| Formula | Space group | Case | observed | Functional | Result |
|---|---|---|---|---|---|
| HfGe2SiO8 | P3, #143 | under biaxial strain of +2.4% in the (0001) plane | - | GGA-PBE | lattice constant a 5.532 Å; lattice constant c 9.393 Å; density 3.201 g/cm³; mean distance to the nearest neighbour 1.716 Å; shortest distance from Ge to its first shell of neighbours 1.734 Å; longest distance from Ge to its first shell of neighbours 1.773 Å |
| hafnium orthosilicate | I-4m2, #119 | - | HfSiO4 (amorphous): band gap = 6.0 eV | r2SCAN meta-GGA | calculated band gap 4.50 eV |
| AlSc2N3 | Immm, #71 | - | - | PET-OMat-S (machine-learned potential) | volume 10.6 Å³/atom |
| YAlZrO5 | Amm2 | at 6 GPa | - | r2SCAN meta-GGA | calculated smallest direct gap 4.178 eV |
| In4Se3S | P-3m1 | P-3m1 order with 17% unlike pairs | - | PBEsol+D3(BJ) | hole mass (harmonic mean over directions) 0.141 m_e |
| TiZrN2 | P4/mmm, #123 | under biaxial strain of +2.4% in the (001) plane | - | MACE-MPA-0 (machine-learned potential) | energy relative to the unstrained cell 19.88 meV/atom; mean in-plane stress, positive in tension 11.39 GPa |
| In2Sc3N5 | C2/m, #12 | - | - | GGA-PBEsol | lattice constant a 10.58 Å; lattice constant b 3.232 Å; lattice constant c 7.885 Å; density 6.139 g/cm³; mean distance to the nearest neighbour 2.235 Å; β of the conventional cell 119.4 ° |
| GeSi2C2Sn | Imm2, #44 | - | - | GGA-PBE | density of states within about 0.2 eV of the Fermi level 0.238 states/eV per atom |
| GaAlNP | Pmm2 | - | - | r2SCAN+D3(BJ) | volume 14.9 Å³/atom |
| ZrHfN2 | R3m, #160 | - | - | PET-MAD-S 1.6 (machine-learned potential) | lowest optical phonon at the zone centre (negative if imaginary) 104.1 cm⁻¹ |
| NbTiN2 | P4/mmm, #123 | shear strain of +4.5% between the [110] and [001] directions | - | GGA-PBE | calculated band gap 0.00 eV |
| TiZrSr2O6 | I4/m, #87 | +1% uniaxial deformation along [001] | - | r2SCAN meta-GGA | static permittivity 76.8 |